[ωB97M-V//PBE0-D3(BJ)] gas-phase reaction Sn(NMe2)(OH)3 → Sn(NMe2)(OH)2 + OH (remark: not checked against measurements; unsure, as CCSD(T) disagrees): bond dissociation energy at 298 K (as an enthalpy) = 358.9 kJ mol⁻¹, reaction Gibbs free energy at 298 K and 1 bar = 313 kJ mol⁻¹, reaction Gibbs free energy at 500 K and 1 bar = 281 kJ mol⁻¹, reaction Gibbs free energy at 700 K and 1 bar = 249 kJ mol⁻¹
[LAK + Boltzmann transport with a constant mean free path] NaTl-type LiZn (Fd-3m), r2SCAN structure (remark: the same calculation in r2SCAN missed its lab check): 1/(e·abs(mean RH)) at 295 K = 12.0 ×10²² cm⁻³, Hall-effect mobility at 295 K per nm of carrier mean free path = 0.621 cm2/V·s
[HSE06 + transition-state theory with r²SCAN prefactors] oxygen vacancy in amorphous In–Ga–Zn–O (In:Ga:Zn = 4:2:3), simulation cell of 168 atoms, sample ID 5 (remark: a learned potential made the glass; not checked against measurements): Ea from an Arrhenius fit of the defect diffusivity over 100–400 °C, charge state +2 = 1.55 eV, log10 of the pre-exponential factor of the diffusion coefficient in cm²/s, q = +2, from 100 to 400 °C = -0.9
[harmonic transition-state theory on rev-vdW-DF2] bond scission of adsorbed CH2CH that gives C2H2* and H* on iridium (211) (remark: this method missed its lab check on barriers): log10 k_fwd (s⁻¹) at 200 °C = 7.6, log10 k_fwd (s⁻¹) at 300 °C = 8.5, log10 k_fwd (s⁻¹) at 400 °C = 9.1, log10 of the reverse rate constant in s⁻¹ at 300 °C, per site at unit coverages = 4.2
[ωB97M(2)//PBE0-D3(BJ)] the gas-phase reaction Cu(acac)2 + HF → CuF(acac) + Hacac, acac: acetylacetonato (remark: not checked against measurements): enthalpy of reaction at 298 K = 81.3 kJ mol⁻¹
[HSE06 on r²SCAN+rVV10 geometries] Hf substituting for Zr at the 180° domain wall on (010) in ferroelectric orthorhombic (Pca2_1) Hf0.5Zr0.5O2, tetragonal distortion in antiphase across a Pbca-like boundary, polar layers not offset, cation planes alternating along the c axis, net charge 0, defect at nonpolar parent coordinates (0.5, 0, 0.5), 53 Å² of boundary per defect, boundary motion with O traversing the cation plane (remark: not checked against measurements): domain-wall step barrier through the defect, easier direction = 0.892 eV, energy barrier for the domain wall to step through the defect in the harder direction = 0.896 eV, overall energy barrier for the domain wall to pass the defect, easier direction = 0.893 eV, overall activation energy for the domain wall to cross the defect, harder direction = 0.896 eV, Eb of the pristine domain wall (same wall area) = 0.849 eV
[HSE06//r²SCAN+rVV10] β-Si3N4(0001) with 6.0 NH2 and 6.0 NH per nm², after replacing 4.0 NH2 per nm² by F, removal of one surface atom as SiF4(g), 1.50 nm² cell (remark: not checked against measurements; an upper bound): E_removal (easiest site found, any ligands from the surface) = 12.27 eV
[ωB97M-V//r²SCAN+rVV10] bare bixbyite In2O3(111), reaction In* + 3 CH3OH(g) → In vacancy holding 3 H + In(OCH3)3(g) at a top In atom (originally bonded to 5 O), 1.78 nm² cell (remark: r2SCAN+rVV10 missed its lab check on which materials etch): overall energy of reaction per atom etched = 1.69 eV